Computed values

6-atom gold cluster supported on the bare (10-10) surface of wurtzite ZnO, putative global minimum, unreacted with the surface by PBEsol (remark: the same calculation in r2SCAN+rVV10 missed its lab check; a larger cell may hold a lower, longer shape) → energy gain per atom on clustering of isolated adatoms (positive if clustering is favorable) 1.25 eV, ΔE for detaching one adatom to infinite separation on the surface 1.89 eV, ΔE per atom relative to bulk metal 0.96 eV, per-atom atomisation energy of the adsorbed cluster into gas-phase atoms, leaving the clean slab 2.78 eV, fragmentation energy, N → 4 + 2 atoms, both fragments adsorbed 0.90 eV, fragmentation energy, N → 3 + 3 atoms, both fragments adsorbed 2.47 eV
α-Al2O3, Rh_Al, total spin moment of 1 μB in the -3 charge state and 0 μB in the -4 charge state by DD-r²SCAN (remark: one charge is never the lowest (negative U); an unsure charge correction; such values missed their lab check) → lattice relaxation energy in charge state -3, starting from the relaxed structure of charge state -4 1.88 eV, mean number of phonons emitted (Huang–Rhys factor) on relaxing in charge state -3 from the charge -4 geometry 62, effective phonon frequency ħΩ for charge state -3 in the -3/-4 configuration coordinate diagram 26 meV, lattice relaxation energy in charge state -4, starting from the relaxed structure of charge state -3 1.83 eV, mean number of phonons emitted (Huang–Rhys factor) on relaxing in charge state -4 from the charge -3 geometry 51, effective phonon frequency ħΩ for charge state -4 in the -3/-4 configuration coordinate diagram 30 meV
gaseous Cu(CO)2, name: dicarbonylcopper by ωB97M-V//ωB97X-D3(BJ) → energy of the optimised cation relative to the vertically ionised molecule -0.22 eV, anion energy change on optimisation from the neutral molecule's geometry -0.07 eV
amorphous gallium zinc oxide with an atomic Ga:Zn ratio of 1:1, Zn atom (bonded to 4 O; 3.76 Å from the defect) at an O vacancy holding two H (charge +2; as one H on metal and a hydroxyl; the missing O was bonded to 2 Ga and 2 Zn; nearest metals Ga at 1.8 Å, Zn at 2.6 Å, Zn at 2.9 Å, Ga at 3.0 Å and Zn at 3.1 Å) by r2SCAN (remark: such values missed their lab check; a learned potential made the glass; the sign means little, as η is near 1) → ⁶⁷Zn C_Q 27.6 MHz, asymmetry parameter η of the electric field gradient tensor 0.94
cubic Au [Fm-3m], Ar_Au by r2SCAN → Ω_rel (supercell size: 216 sites) 10.7 Å^3, minimum interatomic distance between the defect atom and Au 3.02 Å, QTAIM charge of the Ar defect atom -0.05 e
SiGe (F-43m) with Tl replacing 3.12% of the Si atoms (7.3×10²⁰ cm⁻³), neutral dopants arranged periodically in an ordered alloy, fixed undoped r2SCAN cell, without spin-orbit interaction by HSE06 on r²SCAN geometries (remark: this method missed its lab check) → calculated ΔEg on doping (host-like band edges) -0.185 eV
gaseous AlH3(CO) by PBE0-D3(BJ) → Al-L bond length (L bound through H) 1.592 Å, Al-L bond length (L bound through C) 2.149 Å, IAO charge on the central Al 0.45 e, q_Bader(Al), central atom 2.25 e
amorphous gallium zinc oxide with an atomic Ga:Zn ratio of 2:1, O atom (neighbours Ga at 1.87 Å (which has 5 O), Ga at 1.92 Å (3 O), Zn at 1.93 Å (4 O); 3.07 Å from the defect) at an O vacancy (charge 0; the missing O was bonded to 3 Ga; nearest metals Ga at 1.6 Å, Ga at 1.7 Å, Ga at 2.4 Å, Ga at 2.8 Å and Zn at 3.1 Å) by LAK on r²SCAN geometries (remark: such values missed their lab check; a learned potential made the glass; includes a lasting rearrangement of the glass) → ¹⁷O quadrupole coupling C_Q (eQV_zz/h) 4.68 MHz, asymmetry parameter η of the electric field gradient tensor 0.57
amorphous In-Ga oxide (In:Ga = 3:1), O atom (bonded to 2 In and 1 Ga; 2.53 Å from the defect) at interstitial H (charge -1; as a hydroxyl; nearest metals In at 2.6 Å, In at 2.6 Å, In at 3.2 Å, Ga at 3.2 Å and In at 3.3 Å) by HSE06 on r²SCAN geometries (remark: such values missed their lab check; a learned potential made the glass; it may ionize in a larger cell; metals trap two of the electrons, and in HSE06 such forms are almost never as stable as charge +1; the sign means little, as η is near 1) → ¹⁷O quadrupole coupling C_Q (eQV_zz/h) 4.50 MHz
amorphous SiO2 with 4.1 OH per nm², reaction O-H* + Hf(NMe2)4 → O-Hf(NMe2)3* + HNMe2 (Hf(NMe2)4 = tetrakis(dimethylamido)hafnium) at a full inhibitor layer of butylphosphonic acid (bound by BuPO3H2 + OH* → PC4H10O3* + H2O; 3.4 per nm²), 1.45 nm² cell, gas at 10 Pa by transition-state theory on HSE06-D3(BJ)//r²SCAN+rVV10 (remark: not checked against measurements; from a constrained structure, not a true saddle; one patch of a glass that a learned potential made; the final products' energy is unknown; the slab has a lower form; with estimated vibrations) → log10 of the site-normalized net reaction rate in s⁻¹ at 150 °C, with competing channels neglected -56.5, log10 of the site-normalized net reaction rate in s⁻¹ at 250 °C, with competing channels neglected -46.8, log10 of the site-normalized net reaction rate in s⁻¹ at 350 °C, with competing channels neglected -40.1
F-covered TiN(100) at a coverage of 8.4 F atoms/nm², starting from the clean surface, 0.71 nm^2 surface supercell by r²SCAN+rVV10 → N_broken (back bonds, per cell) 0.0
orthorhombic NiSi [Pnma], B interstitial migration, transport along [010], the axis of lowest mobility by r²SCAN+rVV10 + harmonic transition-state theory on rescaled r²SCAN geometries and vibrations (remark: not checked against measurements; a lower path may have been missed; most of the impurity would be trapped at vacancies, so a measured diffusivity would be lower) → common logarithm of the diffusion constant in m² s⁻¹ at 100 °C -27.8, common logarithm of the diffusion constant in m² s⁻¹ at 400 °C -18.4, common logarithm of the diffusion constant in m² s⁻¹ at 800 °C -14.0, activation energy for diffusion from the Arrhenius slope at 400 °C 1.56 eV, log10 of the diffusion pre-exponential factor D0 (m²/s) at 400 °C -6.7
a-InGaZnO4 (cooling rate 3 K/ps), Zn atom (neighbours O at 1.88, 1.89, 2.01 and 2.36 Å; nearest metal In at 3.13 Å), defect-free quenched configuration #3 by LAK ΔSCF on r²SCAN geometries (remark: not checked against measurements; a learned potential made the glass) → Zn 2p BE shift vs. mean Zn BE of the defect-free film 0.16 eV
amorphous Ga-Zn oxide (Ga:Zn = 1:2), Ga atom (neighbours O at 1.81, 1.86 and 1.87 Å; nearest metal Ga at 2.88 Å; 1.9 Å from the defect) at an O vacancy (charge +1; the missing O was bonded to 3 Ga; nearest metals Ga at 1.6 Å, Ga at 1.9 Å, Ga at 2.4 Å, Zn at 3.5 Å and Zn at 3.7 Å) by r2SCAN (remark: not checked against measurements; a learned potential made the glass; this method's Ga and In couplings were 30 to 70% too small in two measured radicals; the isotropic part lacks core polarization; this form is never the stable one in HSE06) → ⁶⁹Ga isotropic hyperfine coupling constant 830 MHz, smallest-magnitude principal component of the ⁶⁹Ga HFC tensor 775 MHz, ⁶⁹Ga hyperfine tensor eigenvalue of second-largest magnitude 780 MHz, largest-magnitude principal value of the ⁶⁹Ga hyperfine tensor 937 MHz
tetragonal YB2C2 [P4/mbm], geometry optimized at the r²SCAN level by r2SCAN → ρ₀λ product along a (constant mean free path approximation) 15.2 ×10⁻¹⁶ Ω m², ρ₀λ product along c (constant mean free path approximation) 14.1 ×10⁻¹⁶ Ω m², ρλ product (constant mean free path, from the direction-averaged conductivity) 14.8 ×10⁻¹⁶ Ω m²
5-layer stack of WSe2 in AbA BcB CbC BaB AcA stacking, stacking sequence read from the bottom up, capital letters denote anions by rev-vdW-DF2 with spin-orbit coupling (remark: not checked against measurements) → electrostatic potential offset of layer 2 relative to layer 1 (averaged over each layer's atoms, layers labelled from the bottom) -41.6 mV, electrostatic potential offset of layer 3 relative to layer 2 (averaged over each layer's atoms, layers labelled from the bottom) -1.8 mV, electrostatic potential offset of layer 4 relative to layer 3 (averaged over each layer's atoms, layers labelled from the bottom) -51.8 mV, electrostatic potential offset of layer 5 relative to layer 4 (averaged over each layer's atoms, layers labelled from the bottom) -61.3 mV
a regular In-O bond near the interface of amorphous SiO2 on amorphous InGaZnO4 (model 2), 0.4 Å into the amorphous SiO2 from interface 1, total charge 0, reaction: In-O + HF → In-F + H-O by RPBE (remark: one path at one site in one model; the bonds that change differ from those named; the end is hardly a minimum; no saddle lies above both ends; not checked against measurements) → backward barrier 0.00 eV
polar Pca2₁ ZrO2 containing Ca on 3.12% of cation sites together with compensating O-site vacancies on 1.56% of O sites, film orientation (111), +3% biaxial strain, single quasi-random Zr31CaO63 supercell, lowest unconstrained path located for switching 32 formula units by r²SCAN+rVV10 (remark: not checked against measurements) → polarization switching barrier 11.5 meV per formula unit
the aqueous oxidation of the Ge-Ge bond of Ge(GeH3)(OH)2-GeH3 (a cluster model of germanium) by HOCl, 3 further explicit waters, etchant at 1 mol/L, multistep oxidation by ωB97M-V/SMD//B3LYP-D4 (remark: this method missed its lab check; B3LYP-D4 and ωB97M-V disagree, so the saddle may be misplaced; ωB97M-V's barriers for Ge and SiGe are far above those from measured etch rates) → overall free-energy barrier ΔG‡ (25 °C, largest climb from the reactants or any earlier minimum) 103.8 kJ mol⁻¹, log10 of the per-bond transition state theory rate in s⁻¹ at 25 °C in 1 M etchant -5.4, per-bond log_10(k_TST/L mol⁻¹ s⁻¹) at 25 °C in the dilute limit -5.4
reaction Ta((CH3)3CN)(N(CH3)2)(NH)* → Ta((CH3)3CN)(HN(CH3)2)N* on N-terminated ε-TaN(10-11) by harmonic transition-state theory on RPBE//rev-vdW-DF2 → log10(kf/s⁻¹) at 200 °C -5.4, log10(kf/s⁻¹) at 300 °C -2.2, log10(kf/s⁻¹) at 400 °C 0.0, log10 kb(300 °C) in s⁻¹, backward reaction 4.7
amorphous multicomponent oxide with In, Ga and Zn cations in a mole ratio of 2:1:1, Ga atom (bonded to 4 O at 1.83 to 1.91 Å), defect-free quenched configuration #4 by HSE06 on r²SCAN geometries (remark: such values missed their lab check; a learned potential made the glass) → ⁷¹Ga C_Q 18.1 MHz
bare Co(0001), reaction [C5H14NSi]* + CoCp2 → C5H5* + [C5H14NSi]Co(C5H5)* (CoCp2 = bis(cyclopentadienyl)cobalt) at a full inhibitor layer of (dimethylamino)trimethylsilane (bound by SiMe3(NMe2) → SiC5H14N* + ½ H2; 2.0 per nm²), less one molecule per cell,, 1.47 nm² cell, gas at 10 Pa by transition-state theory on rev-vdW-DF2//r²SCAN+rVV10 (remark: not checked against measurements; from a constrained structure, not a true saddle; the final products' energy is unknown; with estimated vibrations) → log10 of the site-normalized net reaction rate in s⁻¹ at 150 °C, with competing channels neglected -23.7, log10 of the site-normalized net reaction rate in s⁻¹ at 250 °C, with competing channels neglected -19.2, log10 of the site-normalized net reaction rate in s⁻¹ at 350 °C, with competing channels neglected -16.3
bare RuAl(110), C atom (bonded to 3 H and Pt) of intact adsorbed Pt(MeCp)Me3, coverage 1.00 per nm² by r²SCAN ΔSCF on r²SCAN+rVV10 geometries (remark: its lab check passed, but had no case like this; partly dissociated, with a bond stretched by over 18%; at best metastable, as a reacted form is lower) → C 1s core-level binding energy (CLBE, Fermi-level reference, aligned to one measured peak) 283.46 eV
shorted thin-film capacitor of wurtzite-structured Al0.75Y0.25N(0001) with Si-terminated NiSi2(111) as top and bottom electrodes, 8 cation planes thick, ordered alloy with zigzag chains of the rarer cation, fluorite-type NiSi2 strained to fit the film, abrupt single-domain model, at the interface that the polarization points toward by r²SCAN+rVV10 (remark: not checked against measurements) → areal number density of film Al to electrode Ni contacts 5.4 per nm², min. contact length (film Al to electrode Ni) 2.73 Å, avg. contact length, film Al to electrode Ni 2.80 Å, areal number density of film Y to electrode Si contacts 5.4 per nm², min. contact length (film Y to electrode Si) 2.84 Å, avg. contact length, film Y to electrode Si 2.90 Å
gaseous GeBrI, name: bromoiodogermylene by binary-encounter-Bethe (BEB) theory on Hartree-Fock orbitals with an ωB97M-V threshold (remark: not checked against measurements) → electron-impact TICS at 70 eV 12.7 Å², electron-impact TICS at 100 eV 11.6 Å², electron-impact TICS at 200 eV 8.36 Å², electron-impact TICS at 500 eV 4.57 Å², electron-impact TICS at 1000 eV 2.68 Å²
fluorinated β-Ga2O3(010), with 11.6 F per nm², reaction Ga* + 3 F* + 2 HNMe2(g) → Ga vacancy + GaF(NMe2)2(g) + 2 HF(g) at a top Ga atom (originally bonded to 3 F and 2 O), 1.37 nm² cell by RPBE//r²SCAN+rVV10 (remark: r2SCAN+rVV10 missed its lab check on which materials etch; the surface is metastable, as it has a lower form) → energy of the overall reaction per atom removed 3.19 eV
decomposition of surface-bound RuOF2 to surface-bound RuOF and fluorine adatom on Ru(0001) by r²SCAN+rVV10//rev-vdW-DF2 (remark: this method puts whole depositions too far uphill; may be bound too weakly, as this method favours another spin) → energy change of the surface reaction, each species adsorbed on its own -0.16 eV
orthorhombic Ba7Al4Ge9 [Fmm2], r2SCAN-optimized geometry with lattice parameters c < a < b by r²SCAN + Boltzmann transport with a constant mean free path (remark: not checked against measurements) → orbital magnetoresistance with the field perpendicular to the current (three-axis average, field × mean free path = 100 T nm) 3.6 %, orbital magnetoresistance with the field perpendicular to the current (three-axis average, field × mean free path = 1000 T nm) 100 %, longitudinal orbital MR ratio [ρ(B) − ρ(0)]/ρ(0) at Bℓ = 100 T nm, three-axis mean 1.3 %, longitudinal orbital MR ratio [ρ(B) − ρ(0)]/ρ(0) at Bℓ = 1000 T nm, three-axis mean 21 %
In + Sn system (two neutral atoms in free space), lowest electronic state obtained, classical binary collision, repulsive part of the potential only, energy in the centre-of-mass frame by scalar-relativistic CCSD(T) (remark: not checked against measurements) → diffusion cross section at 100 eV 5.45 Å²
diamond cubic Si [Fd-3m], Ge on Si's site next to interstitial N, charge 0, spin 1/2, about Cs symmetry, nucleus: N with 3 Si at 1.73 to 1.77 Å, part of the defect, 1.73 Å from the atom with the most spin by HSE06 → ¹⁴N NQCC -2.50 MHz, ηQ 0.71, N↑ − N↓ in the atom's Voronoi cell 0.021 electrons, PAW-sphere s spin population of the atom 0.002 electrons, local p-channel spin population (PAW-sphere projection) 0.009 electrons
the aqueous cleavage of the Si-H bond of SiH(GeH3)2-H (a cluster model of SiGe) by HF2⁻, 3 further explicit waters, etchant at 1 mol/L, associative path by ωB97M-V/C-PCM//B3LYP-D4 (remark: this method missed its lab check) → overall free-energy barrier ΔG‡ (25 °C, largest climb from the reactants or any earlier minimum) 82.5 kJ mol⁻¹, log10 of the per-bond transition state theory rate in s⁻¹ at 25 °C in 1 M etchant -1.7
the reaction CH2CHC* → CHCHC* + H* on Mo/Si-terminated tetragonal MoSi2(110) by optB88-vdW//rev-vdW-DF2 (remark: the same calculation in rev-vdW-DF2 missed its lab check) → intrinsic activation energy of the surface step, from the adsorbed reactant 1.15 eV